{"compound": "Ga", "space_group": "Cmcm, no. 63", "method": "DFT (r2SCAN)", "ρ × λ (worst axis) [×10⁻¹⁶ Ω m²]": 8.60}
{"compound": "Sc11Ga4Al9", "space_group": "Cmmm", "method": "DFT (r2SCAN)", "ρ × λ (worst axis) [×10⁻¹⁶ Ω m²]": 88.8}
{"compound": "HfZrNi2Pd2In2", "space_group": "P-4m2", "method": "DFT (r2SCAN)", "ρ × λ (worst axis) [×10⁻¹⁶ Ω m²]": 12.3}
{"compound": "CaLa2Al", "space_group": "P4/mmm, no. 123", "method": "DFT (r2SCAN)", "ρ × λ (worst axis) [×10⁻¹⁶ Ω m²]": 41.6}
{"compound": "Sc3Pt2Au", "space_group": "P4/mmm, no. 123", "method": "DFT (r2SCAN)", "ρ × λ (worst axis) [×10⁻¹⁶ Ω m²]": 11.5}
{"compound": "La3SbP", "space_group": "Pnma", "method": "r²SCAN+rVV10", "ρ × λ (worst axis) [×10⁻¹⁶ Ω m²]": 101, "transport spin polarisation [%]": 17}
{"compound": "YCoRuP2", "space_group": "I-4m2, no. 119", "method": "DFT (r2SCAN)", "ρ × λ (worst axis) [×10⁻¹⁶ Ω m²]": 18.4}
{"compound": "EuRh2P2", "space_group": "I4/mmm", "method": "DFT (r2SCAN)", "ρ × λ (worst axis) [×10⁻¹⁶ Ω m²]": 21.7}
{"compound": "Zr5Mn", "space_group": "Cmmm", "method": "DFT (r2SCAN)", "ρ × λ (worst axis) [×10⁻¹⁶ Ω m²]": 23.3}
{"compound": "Ti4C2SeS", "space_group": "P-6m2, no. 187", "method": "DFT (r2SCAN)", "ρ × λ (worst axis) [×10⁻¹⁶ Ω m²]": 42.8}
{"compound": "Ti3Pd4Cu2", "space_group": "C2/c, no. 15", "method": "DFT (r2SCAN)", "ρ × λ (worst axis) [×10⁻¹⁶ Ω m²]": 46.8}
{"compound": "BaRuSn4", "space_group": "I4/mcm, no. 140", "method": "DFT (r2SCAN)", "ρ × λ (worst axis) [×10⁻¹⁶ Ω m²]": 79.6}